r2SCAN+rVV10 gives the BaAuBi (0001) surface in P6_3/mmc a surface energy per unit area of 0.84 J/m2.
DFT-PBE gives the Cu3Au-type Zr3In (100) surface a surface energy per unit area of 1.59 J/m2.
DFT (r2SCAN) gives the (010) surface of CsLaSnH in Cmcm a surface energy per unit area of 0.05 J/m2.
DFT (r2SCAN) predicts that the (010) surface of LiMo2Ni6 in Immm (another cut, no spin) has a surface energy per unit area of 1.34 J/m2.
r2SCAN+rVV10 gives the Bi2NF3 (100) surface in P-4m2 (remark: perhaps lowered by a distortion) a surface energy per unit area of 0.36 J/m2.
r2SCAN+rVV10 gives the InTeBr (101) surface in P2_1/c a surface energy per unit area of 0.21 J/m2.
DFT-PBE predicts that the ThGa2 (110) surface in I4_1/amd has a surface energy per unit area of 1.22 J/m2.
DFT (r2SCAN) gives the PrCuSi (10-12) surface in P6_3/mmc a surface energy per unit area of 1.17 J/m2.
DFT (r2SCAN) gives the CsSrRh4Ge4 (001) surface in P4/mmm a surface energy per unit area of 0.32 J/m2.
r2SCAN+rVV10 predicts that the BaSrAuGa (331) surface in F-43m has a surface energy per unit area of 0.61 J/m2.
r2SCAN+rVV10 gives the ThCu2As2 (01-11) surface in P-3m1 a surface energy per unit area of 0.81 J/m2.
DFT-PBE gives the Ca5Au3 (001) surface in I4/mcm a surface energy per unit area of 0.52 J/m2.